crystal; space group; system; functional; d_NN(Y–As) at q = 0 [Å]; magnitude of the Y displacement from its lattice site for defect charge 0 [Å]
ordered In0.25Al0.75As; No. 215; Y incorporated on the In sublattice (YIn), ordered alloy; HSE06; 2.72; 0.02